Compound & Space group & Method & Result \\
\hline
Ca$_{2}$Zn$_{17}$ & R$\bar{3}$m & r2SCAN meta-GGA & nearest neighbours (Zn–Zn) 2.55 Å; nearest neighbours (Ca–Zn) 3.11 Å \\
Y$_{2}$Sc & R3m & r2SCAN meta-GGA & nearest neighbours (Y–Sc) 3.41 Å \\